Calculated properties

formula; space group; theory; computed electronic band gap [eV]; observed
Ta2FeCoSiSb; Pmn21; HSE06; 1.71; -
Mg2SiO4; Fd-3m; HSE06; 7.02; Mg2SiO4 (forsterite, Pnma): optical gap 7.5 eV (single crystal, onset of absorption, possibly excitonic, band gap may be higher, optical transmission)